Simulation summary

With r2SCAN ΔSCF on r2SCAN+rVV10 geometries, we obtain for a surface Mo atom (bonded to O and 10 Mo, and to O of the adsorbate; 1.1 Å below the adsorbate-free surface's top heavy atom) beside reacted acetylacetone (enol) (split into C5H7O2 (on Mo) and H (on Mo)) on Mo(110), with half a layer of O in threefold hollows (2×1) (coverage 0.89 per nm²) (remark: its lab check passed, but had no case like this; other products may be lower) a BE(Mo 3d5/2) relative to the Fermi edge with single-line experimental calibration of 228.15 eV, an E$_{B}$(Mo 3d5/2) − E$_{B}$(substrate Mo 3d5/2) of 0.25 eV, an initial-state part of BE(Mo 3d5/2) − BE(substrate Mo 3d5/2) of 0.39 eV and a final-state (screening) contribution to the Mo 3d5/2 binding energy shift from the substrate line of -0.14 eV.